First-principles data

Cmc21 MoP2(010) on P63mc ZnO(10-10); r2SCAN+rVV10 (remark: this method failed a lab check: work of separation); work of separation per unit area: 1.46 J/m2
F4̄3m aluminum phosphide (110)/C2/c gadolinium niobate (010) interface; r2SCAN+rVV10; work of separation per unit area: 0.93 J/m2; minimum distance across the interface d_min: 1.82 angstrom; interface dipole barrier: 1.25 eV
F-43m BeS(110) on Ia-3 Sc2O3(110); r2SCAN+rVV10; work of separation per unit area: 1.89 J/m2; minimum distance across the interface d_min: 1.57 angstrom; interface dipole barrier: 2.74 eV
Cmcm Y₃Ge₄ (001)/R3̄m KErTe₂ (0001) interface; r2SCAN+rVV10 (remark: this method failed a lab check: work of separation); work of separation per unit area: 0.32 J/m2
SiAs (2L); r2SCAN+rVV10; separation energy per unit area: 0.253 J/m2; shear stiffness K_s: 18.1 GPa/nm; interlayer gap d_gap (nucleus to nucleus): 2.296 angstrom
P4/nmm zirconium monosulfide (001)/R3̄m barium hexafluorotitanate (101̄0) interface; r2SCAN+rVV10 (remark: this method failed a lab check: work of separation); work of separation per unit area: 0.51 J/m2
R3m InSe(0001) on R-3m Bi2Se3(0001); r2SCAN+rVV10; work of separation per unit area: 0.27 J/m2; minimum distance across the interface d_min: 3.74 angstrom; interface dipole barrier: 0.00 eV
I4₁/amd BaCu₂O₂ (112)/P3̄m1 AgScSe₂ (101̄0) interface; r2SCAN+rVV10; work of separation per unit area: 2.03 J/m2; minimum distance across the interface d_min: 1.90 angstrom; interface dipole barrier: -1.37 eV
Pnnm OsAs2(101) on P42/ncm AuI(001); r2SCAN+rVV10; work of separation per unit area: 0.39 J/m2; minimum distance across the interface d_min: 3.14 angstrom; interface dipole barrier: 0.57 eV
R3̄ Mo₃Te₄ (011̄2)/P3̄m1 lanthanum oxide (0001) interface; r2SCAN+rVV10 (remark: this method failed a lab check: work of separation); work of separation per unit area: 0.43 J/m2
C2/c Cu₆Sn₅ (001)/I4/mcm Cr₅B₃ (101) interface; r2SCAN+rVV10; work of separation per unit area: 3.22 J/m2; minimum distance across the interface d_min: 2.09 angstrom; contact potential: -0.05 eV
P3̄1m ditantalum nitride (0001)/P6₃/mmc scandium oxysulfide (0001) interface; r2SCAN+rVV10 (remark: this method failed a lab check: work of separation); work of separation per unit area: 2.03 J/m2